DFT results

formula, space group, case, functional, result
trigonal S5 Te1 Zn6, P31m, -, r2SCAN, computed min. direct gap 2.313 eV
monoclinic S8 Sn1 Ti1 V2, P2/m, -, PBEsol+DMFT, max. long-lived d moment (PM state) 0.976 μB; largest instantaneous d-shell magnetic moment 1.931 μB; m*/m_band 1.734
orthorhombic C3 Si2, Imma, -, HSE06, computed E_gap 0.0 eV
cubic C3 Cs1 Mn1 N3, Fm3̄m, -, SevenNet-0 (machine-learned potential), E_f -0.2 eV per atom
orthorhombic Al1 In3 N5 Y1, Imm2, -, SevenNet-l3i5 (machine-learned potential), incompressibility 131 GPa
monoclinic Pb1 Rh6 Sn1, C2/m, C2/m order, PBEsol, mean density of states in a window of roughly ±0.4 eV centred on E_F 1.100 states/eV per atom; ΔE relative to the Cmmm configuration -2.013 meV/atom
awaruite (Ni₃Fe), -, -, rMS-RPBEl, computed E_gap 0.0 eV
hexagonal Hf2 N2 Se1, P6₃/mmc, -1.6% biaxial strain in the (0001) plane, r2SCAN, directionally averaged hole effective mass (harmonic mean) 0.405 mₑ; E_strained − E_unstrained 9.483 meV/atom; average of the two in-plane principal stresses (tension taken as positive) -6.436 GPa
monoclinic auric chloride, P2₁/c, at 2 GPa, r²SCAN+D3(BJ), computed min. direct gap 1.473 eV
monoclinic La4 P1 Se1 Te2, P2/m, -, PBEsol, lowest zone-center optical phonon frequency (negative if imaginary) 63.68 cm-1
orthorhombic Al1 As6 Ga4 In1, Pmm2, -, PET-MAD-S 1.6 (machine-learned potential), incompressibility 63 GPa
gray arsenic, -, +1% uniaxial strain along [1-100], rVV10, lowest zone-center optical phonon frequency (negative if imaginary) 173.0 cm-1
Na3ClBr2, P-3m1, -, LDA, computed min. direct gap 3.808 eV
tetragonal Cu8 Sc1 Si8 U3, I4mm, "+4.5% biaxial strain in the (001) plane, other dimensions held", PBEsol, mean density of states in a window of roughly ±0.4 eV centred on E_F 1.170 states/eV per atom; spin polarisation near the Fermi level 66.07 %; largest atomic spin magnetic moment 2.030 μB; E_strained − E_unstrained 49.21 meV/atom; average of the two in-plane principal stresses (tension taken as positive) 10.53 GPa
trigonal Al1 As3 In5 N3, P3m1, on the lattice of In5AlN3P3, MS-B86bl, mean density of states in a window of roughly ±0.4 eV centred on E_F 0.080 states/eV per atom
trigonal Co5 Ir1 Ni4, P3m1, at 2.5 GPa, PBEsol, mean density of states in a window of roughly ±0.2 eV centred on E_F 1.155 states/eV per atom; spin polarisation near the Fermi level -48.96 %; largest atomic spin magnetic moment 1.686 μB